Calculated properties

formula  symmetry  method  result
V5Ru4Pt  P4/mmm, No. 123  r²SCAN  volume 13.8 Å³ per atom
CaAcZn2  Fm-3m, No. 225  r²SCAN  interband ε2 (0.5 eV) 40; interband ε2 (0.75 eV) 39; interband ε2 (1 eV) 31; interband ε2 (1.25 eV) 21; interband ε2 (1.5 eV) 21; interband ε2 (2 eV) 21
PbGe2Br6  C2/m, No. 12  r²SCAN+rVV10  hole mass (at 8° from a) 1.2 m_e; hole mass (at 8° from the normal to the ab plane) 1.9 m_e; hole mass (along b) 2.2 m_e
Pd3Pt6Ag  P-3m1, No. 164  r²SCAN  magnetisation 0.15 T; spin polarisation at Fermi level -27 %
Sr2Pt4AuSi3  P-4m2  r²SCAN  interband ε2 (0.5 eV) 77; interband ε2 (0.75 eV) 47; interband ε2 (1 eV) 31; interband ε2 (1.25 eV) 22; interband ε2 (1.5 eV) 19; interband ε2 (2 eV) 12
Sr2TiSnO6  Fm-3m  r²SCAN  mean Bader basin volume (Sr) 16.1 Å³; mean Bader basin volume (Ti) 6.6 Å³; mean Bader basin volume (Sn) 9.2 Å³; mean Bader basin volume (O) 13.1 Å³
Ba4Nb2O9  P-3m1, No. 164  HSE06  theoretical least direct gap 4.54 eV; theoretical band gap with spin-orbit coupling 4.49 eV
SrV2SbO8  C2/m, No. 12  r²SCAN+U  states at Fermi level with spin-orbit coupling 0.22 per eV per atom
BaCuCrS3  Cmcm, No. 63  r²SCAN  shear modulus 39.9 GPa; Young's modulus 100 GPa; Poisson ratio 0.26; density 4.82 g/cm³; hydrostatic bulk modulus 68.3 GPa; universal anisotropy index 0.29
AgBS4O14  P21/c, No. 14  HSE06  theoretical band gap 5.93 eV
La2Pt3Al5  Ibam, No. 72  r²SCAN  mean Bader charge (La) 1.51 e; mean Bader charge (Pt) -3.04 e; mean Bader charge (Al) 1.22 e
KTl2VO4  Pmn21, No. 31  r²SCAN+rVV10  theoretical least direct gap with spin-orbit coupling 2.26 eV